Computed values

| formula | system | theory | remark | ΔE_diss(0 K) [eV] |
|---|---|---|---|---|
| NbF4(NCO)⁻(g) → NbF4⁻(g) + NCO(g) | - | ωB97M-V//ωB97X-D3(BJ) | not checked against measurements; far from the other functionals | 4.53 |
| the gas-phase dissociation Si(OH)3(OMe)⁺ → Si(OH)2(OMe)⁺ + OH | - | ωB97M-V//ωB97X-D3(BJ) | not checked against measurements | 2.36 |
| gas-phase dissociation SiH2(iPr)⁻ → SiH(iPr) + H⁻ | - | ωB97M-V//ωB97X-D3(BJ) | not checked against measurements | 3.28 |
| the gas-phase dissociation GaMe2(SiCl3)⁻ → GaMe(SiCl3)⁻ + CH3 | - | ωB97M-V//ωB97X-D3(BJ) | not checked against measurements | 1.87 |
| separation of Zn(OAc)⁺ into Zn⁺ and OAc fragments in vacuum | - | ωB97M-V//ωB97X-D3(BJ) | not checked against measurements | 3.58 |
| gas-phase dissociation MoCp2Br⁻ → MoCpBr⁻ + Cp | - | ωB97M-V//ωB97X-D3(BJ) | not checked against measurements | 3.80 |
| gas-phase dissociation Cu(acac)(NCMe)⁻ → Cu(acac)⁻ + MeCN | NCMe: acetonitrile, acac: acetylacetonato | ωB97M-V//ωB97X-D3(BJ) | not checked against measurements; the ion is at best metastable; a dipole-bound anion wouldn't show in this basis | 0.74 |
| gas-phase dissociation thd⁻ → (CH3)3CCCHC(O)C(CH3)3⁻ + O | parent molecule: the neutral radical of the 2,2,6,6-tetramethyl-3,5-heptanedionato ligand | ωB97M-V//ωB97X-D3(BJ) | not checked against measurements | 6.68 |
| the gas-phase dissociation Rh(CNMe)⁻ → Rh + CNMe⁻ (as loosely held pieces) | CNMe: methyl isocyanide | ωB97M-V//ωB97X-D3(BJ) | not checked against measurements; unsure, as CCSD(T) disagrees; a ground state's spin is unsure; an atom's spin-orbit lowering may be too small | 2.73 |
| gas-phase decomposition of the Ge(SiH3)2⁻ anion to SiH3⁻ and neutral Ge(SiH3) | - | ωB97M-V//ωB97X-D3(BJ) | not checked against measurements | 2.98 |
| gas-phase dissociation AuMe(PF3)⁺ → AuMe + PF3⁺ | - | ωB97M-V//ωB97X-D3(BJ) | not checked against measurements | 3.86 |
| gas-phase dissociation ZnMe2(SMe2)⁺ → ZnMe2⁺ + Me2S | - | ωB97M-V//ωB97X-D3(BJ) | not checked against measurements | 1.49 |
| GeO⁻ + Br dissociation channel of isolated GeOBr⁻ | - | ωB97M-V//ωB97X-D3(BJ) | not checked against measurements | 4.14 |
| gas-phase dissociation AlH2(vinyl)⁻ → AlH(vinyl)⁻ + H | - | ωB97M-V//ωB97X-D3(BJ) | not checked against measurements | 2.76 |
| gas-phase dissociation Zr(SH)2⁻ → Zr(SH)⁻ (rearranged) + SH | - | ωB97M-V//ωB97X-D3(BJ) | not checked against measurements; spin-contaminated | 2.94 |
| gas-phase dissociation W(CO)4(SMe2)⁺ → W(CO)3(SMe2)⁺ + CO | - | ωB97M-V//ωB97X-D3(BJ) | not checked against measurements; far from the other functionals | 1.81 |
| gas-phase dissociation MoCpH(CO)2⁺ → MoCpH(CO)⁺ + CO | - | ωB97M-V//ωB97X-D3(BJ) | not checked against measurements; far from the other functionals | 1.52 |
| the gas-phase dissociation Mo(allyl)3⁺ → Mo(allyl)2 + allyl⁺ | - | ωB97M-V//ωB97X-D3(BJ) | not checked against measurements; a ground state's spin is unsure | 4.32 |
| the gas-phase dissociation BCl2(OMe)⁻ → BCl2⁻ + OCH3 | - | ωB97M-V//ωB97X-D3(BJ) | not checked against measurements; the ion is at best metastable | 4.03 |
| gas-phase Ir⁻ loss from Ir(PH3)⁻ with PH3 as the neutral fragment | - | ωB97M-V//ωB97X-D3(BJ) | not checked against measurements; a ground state's spin is unsure | 1.07 |
| the gas-phase dissociation TeHPh⁻ → TeH + Ph⁻ | - | ωB97M-V//ωB97X-D3(BJ) | not checked against measurements; the ion is at best metastable | 1.39 |
| dissociation of gaseous SiHFClI⁺ into SiHFI and Cl⁺ | - | ωB97M-V//ωB97X-D3(BJ) | not checked against measurements | 7.99 |
| TiF(NH3)⁻(g) → TiF⁻(g) + NH3(g) | - | ωB97M-V//ωB97X-D3(BJ) | not checked against measurements | 0.45 |
| gas-phase dissociation MoCp2(OMe)2⁺ → MoCp(OMe)2 + Cp⁺ | - | ωB97M-V//ωB97X-D3(BJ) | not checked against measurements | 4.56 |
| gas-phase dissociation Mg(OH)(OMe)⁻ → Mg(OMe) + OH⁻ | - | ωB97M-V//ωB97X-D3(BJ) | not checked against measurements | 3.21 |
| gas-phase dissociation SiH2(vinyl)⁻ → SiH2 + C2H3⁻ | - | ωB97M-V//ωB97X-D3(BJ) | not checked against measurements | 3.76 |
| gas-phase dissociation ZnH(OMe)⁺ → Zn(OMe)⁺ + H | - | ωB97M-V//ωB97X-D3(BJ) | not checked against measurements | 2.59 |
| gas-phase dissociation ZrF4(NHMe2)⁻ → ZrF3(NHMe2) + F⁻ | - | ωB97M-V//ωB97X-D3(BJ) | not checked against measurements; the ion is at best metastable; a dipole-bound anion wouldn't show in this basis | 3.32 |
| dissociation of BH3(NH3)⁺ into BH3⁺ and NH3 in the gas phase | - | ωB97M-V//ωB97X-D3(BJ) | not checked against measurements | 3.87 |
| dissociation of WO(OH)2⁺ into WO(OH)⁺ and OH in the gas phase | - | ωB97M-V//ωB97X-D3(BJ) | not checked against measurements | 5.50 |
| SiF2(OCH2CF3)⁻ + F dissociation channel of isolated SiF3(OCH2CF3)⁻ | - | ωB97M-V//ωB97X-D3(BJ) | not checked against measurements; the ion is at best metastable | 4.10 |
| gas-phase dissociation V(vinyl)Cl3⁻ → VCl3 + C2H3⁻ | - | ωB97M-V//ωB97X-D3(BJ) | not checked against measurements; unsure, as CCSD(T) disagrees | 4.91 |